Compound  Symmetry  Case  Method  Result
AsSeZr  Immm  -  r2SCAN meta-GGA  luminous transmittance in daylight (10 nm film) 31 %; Q$_{LSP}$ (−ε′/ε″) at 633 nm 0.00; optical reflectivity at a wavelength of 633 nm 45 %; absolute reflectance anisotropy between polarizations at 633 nm 26 points
Pd3Zn4  Immm  (017) surface  r2SCAN meta-GGA  E$_{surf}$ 1.29 J m-2
AlCrN$_4$O$_2$P$_2$  Cm  temperature: 300, grain: 20  r2SCAN meta-GGA  fractional four-phonon contribution to the inverse lifetime of heat-carrying phonons at room temperature from Boltzmann transport theory at the r2SCAN level 2.1 %; phonon mean free path at 50% cumulative lattice thermal conductivity at room temperature (BTE, r2SCAN) 150.6 nm
Ni4Nb2O9  P-3c1  gap: own, wavelength: 193, period: 100, width: 30, height: 150  Meep, on r2SCAN+U  wire-grid polarizer extinction ratio at 193 nm 29.7 dB; WGP transmittance at 193 nm 31 %
ScZr4Os5  C2/m  -  r2SCAN meta-GGA  bulk elastic modulus 212 GPa
La$_2$O$_{12}$PbTi$_4$  Amm2  -  HSE06 hybrid DFT  electronic dielectric constant 5.38; lowest Γ-point optical vibrational wavenumber 42 cm⁻¹; frequency of the highest optical mode at the Γ point (LO–TO splitting included) 849 cm⁻¹
AlCoO$_3$  R3c  temperature: 300  Boltzmann equation in r2SCAN  Tr(κ$_L$)/3 at room temperature from DFT (r2SCAN) and the Boltzmann transport equation 60.35 W/m-K; r2SCAN BTE phonon thermal conductivity κ$_{ph}$ in the direction of poorest heat conduction at room temperature 56.30 W/m-K; anisotropy factor κ$_{lat}$(max)/κ$_{lat}$(min) at room temperature from the BTE with the r2SCAN meta-GGA 1.22; mean fractional phonon linewidth at room temperature from r²SCAN Boltzmann transport calculations 0.39 %; Wigner coherence term as a fraction of the total lattice thermal conductivity at room temperature (r2SCAN, Boltzmann transport) 0.37 %
BiIn  P4/mmm  -  DFT (PBEsol)  magnetization M 0.00 μB per atom
Ag$_3$O$_{12}$Sc$_7$  P-31m  -  r2SCAN+rVV10  magnetization M 0.00 μB per atom
Bi$_2$NbZr  P4mm  -  r2SCAN+D4  volume 26.4 A^3/atom
Ag3In2V3O12  Ia-3d  -  r2SCAN+U  bulk elastic modulus 93 GPa
CaO$_6$SiTe  P6$_3$22  -  Boltzmann equation in the hybrid HSE06  relative coherence contribution to the lattice thermal conductivity at room temperature (BTE, HSE06) 1.36 %; max/min LTC anisotropy at room temperature (DFT-HSE06 + BTE) 3.12; phonon thermal conductivity κ$_{ph}$ in the direction where it is lowest, from the Boltzmann equation with HSE06 at room temperature 6.53 W/m-K; mean relative phonon linewidth at room temperature (BTE, HSE06) 0.85 %; orientation-averaged phonon thermal conductivity at room temperature calculated with the HSE06 hybrid functional 15.8 W/m-K
Ga$_3$LiP$_4$Sn  R3m  temperature: 300  HSE06 hybrid DFT  κ$_L$ along c at room temperature (HSE06, phonon BTE) 4.01 W/m-K
O$_3$RuSr  Cmcm  -  r2SCAN meta-GGA  E$_f$ -2.02 eV/atom
N$_2$ScTi$_2$V  Amm2  -  r2SCAN meta-GGA  mass per unit volume 4.86 g/cm³; energy above the convex hull of competing phases 165 meV atom⁻¹; atomization energy per atom 5.90 eV/atom; Fermi-level density of states 0.34 per eV per atom
O$_2$Se  P6$_3$/m  window: 120 400  r2SCAN+rVV10  Raman scattering efficiency of the strongest peak in the 120–400 cm⁻¹ range 304.6 10⁻⁹ per cm and steradian; differential Raman cross-section per unit volume summed over all non-LO lines between 120 and 400 cm⁻¹ 876.7 10⁻⁹ per cm and steradian; integrated intensity of the strongest Raman peak between 120 and 400 cm⁻¹ relative to the whole spectrum 14 %; highest Γ-point phonon frequency without LO–TO splitting 955 cm⁻¹